According to DFT-r2SCAN, an In atom (bonded to 5 O at 2.10 to 2.23 Å) in amorphous InGaZnO4 of low density (5.24 g/cm³) (defect-free, quenched sample 4) (remark: such values missed their lab check, which had only other elements; a learned potential made the glass) has a quadrupole coupling constant C_Q of ¹¹⁵In of 315 MHz and a η (EFG) of 0.44.